DFT results

(Mg, Ti)-codoped w-GaN with Mg on 16.7% and Ti on 16.7% of cation sites, fully relaxed, one Ga32Mg8Ti8N48 SQS, lowest unconstrained polarization switching pathway found for 48 f.u. by DFT (LDA) (remark: not checked against measurements) -> ferroelectric switching barrier 92.1 meV per formula unit